Within DFT-LDA, the 8-formula-unit anatase TiO2 cell containing 1 W_Ti and 2 N_O (most stable configuration found, fully relaxed cell, Cm symmetry, parent anatase axes a ≤ b) (remark: the same calculation in PBEsol on the r2SCAN+rVV10 structure missed its lab check) is found to have an optical dielectric constant along the a axis of 7.11, an electronic dielectric constant ε∞ along b of 7.76 and a high-frequency dielectric constant along c of 6.69.
Within PBE0-D3(BJ)//ωB97X-D3(BJ), the gas-phase EI fragmentation C2F3 + e⁻ → [CF2C]⁺ + F + 2e⁻ (parent molecule: trifluorovinyl radical) (remark: not checked against measurements) is found to have a 0 K thermochemical limit for the reaction of 15.43 eV.
the gas-phase reaction Al(CH3CH(CH3)O)(C2H5)2 → Al(CH3CH(CH3)O)(C2H5)(CH2) + CH3 was studied in r2SCAN+rVV10//PBE0-D3(BJ) (remark: not checked against measurements), where its ΔrH(298 K) equals 312.4 kJ/mol.
Within PBE0-D3(BJ)//ωB97X-D3(BJ), gaseous nacnac (name: the neutral radical of the N,N'-dimethyl-2,4-pentanediiminato ligand) (remark: not checked against measurements) is found to have a first vertical ionization energy of 7.71 eV, an AIE (cation rearranges) of 4.33 eV, an electron affinity (vertical) of 1.26 eV and a vertical detachment energy of the anion of 1.81 eV.
Within transition-state theory on r2SCAN+rVV10, bis(acetylacetonato)dioxomolybdenum adsorbed on a full inhibitor layer of acetylacetone (enol) (bound by Hacac + NH2* → C5H7O2* + NH3; 3.4 per nm²), less one molecule per cell, on amorphous Si3N4 with 4.3 NH2 and 4.3 NH per nm² (1.16 nm² cell) (remark: not checked against measurements; crowded by its periodic images; one patch of a glass that a learned potential made; the slab has a lower form; with estimated vibrations) is found to have a kB T² d ln k_des/dT for molecular desorption at 250 °C of 1.01 eV, a log10 of the pre-exponential for desorption of the adsorbed molecule without reaction, in s⁻¹, at 250 °C of 18.6, a log10 k_des (k_des in s⁻¹) for desorption of the intact molecule at 150 °C of 6.5, a log10 k_des (k_des in s⁻¹) for desorption of the intact molecule at 250 °C of 8.8 and a log10 k_des (k_des in s⁻¹) for desorption of the intact molecule at 350 °C of 10.4.
the gas-phase reaction Ni(dmap)2 → NiH(dmap) + CH3N(CH3)CH2C(CH3)O (dmap: 1-dimethylamino-2-propoxide) was studied in ωB97M(2)//ωB97M-V (remark: the same calculation in ωB97M-V missed its lab check on main-group barriers; the saddle lies below the separated products; a ground state's spin is unsure; the products need a change of spin), where its activation enthalpy ΔH‡ at 298 K, one step equals 176.2 kJ/mol.
An N atom (bonded to 3 Si at 1.69 to 1.76 Å; 1.6 Å into the amorphous Si3N4 from the interface at the N face (000-1) of Al0.25Ga0.75N) in a stack of Si3N4 on polar-face Al0.25Ga0.75N was studied in HSE06 hybrid DFT (remark: one small model of the interface), where its ground-state N partial charge from intrinsic atomic orbitals equals -1.09 e.
The complex formed by sulfur on a lattice site and nitrogen on a lattice site in germanium-I (at the experimental lattice parameters, charge state +1, C_3v symmetry) was studied in HSE06 hybrid DFT, where its mean N–Ge distance over 3 neighbors of the defect N atom in a 64-site cell with one k-point equals 1.938 Å and its mean S–Ge distance over 3 neighbors of the defect S atom in a 64-site cell with one k-point equals 2.397 Å.
the fragmentation of surface-bound Mo(HI)NI into surface-bound MoNI and HI on the (001) face of beta-Mo2N terminated by molybdenum and nitrogen was studied in harmonic transition-state theory on rev-vdW-DF2 (remark: this method missed its lab check on barriers; no saddle, and the path may rise further; a reactant or product has no intact minimum), where its log10 of the backward rate constant in site⁻¹ s⁻¹ at 300 °C and unit coverages equals 9.0.
Within r2SCAN on r2SCAN+rVV10 geometries, a surface Ni atom (bonded to 5 Si, and to Ga of the adsorbate; 0.1 Å below the adsorbate-free surface's top heavy atom) beside reacted GaEt3 (split into C2H5Ga (on Ni) and 2 × C2H5 (on Si)) on clean NiSi(010) slab (Miller indices referred to the Pnma cell with b shortest) (at a coverage of 0.89/nm²) (remark: the thin slab distorts; the surface is metastable, as it has a lower form; other products may be lower) is found to have a Ni Bader charge (ground state) of -0.41 e and a final-state partial charge on Ni from Bader analysis, including the charge of the core hole of -0.06 e.
the gas-phase reaction GeH2I2 → GeHI2 + H was studied in PBE0-D3(BJ), where its d(Ge-H) to the leaving ligand in the reactant equals 1.522 Å, its cumulative Wiberg-Mayer bond order of the leaving ligand to the remaining fragment equals 0.92, its relaxed bond force constant k_relaxed for the bond that dissociates equals 275 N/m, its total Bader charge of the departing ligand in the reactant complex equals -0.29 e and its unrelaxed electronic dissociation energy equals 323 kJ/mol.
An O atom (bonded to 1 In and 2 Ga at 1.82 to 2.15 Å) (the higher in coupling of 2 such) in amorphous ternary oxide containing indium and gallium in a mole ratio of 3 to 1 (pristine structure from quench run 4) was studied in LAK on r2SCAN geometries (remark: such values missed their lab check; a learned potential made the glass), where its ¹⁷O quadrupole coupling constant (C_Q) equals 5.51 MHz.